Calculations on Cl3MnTl (Pnma) with r2SCAN+rVV10 yield an E_f of -1.52 eV per atom.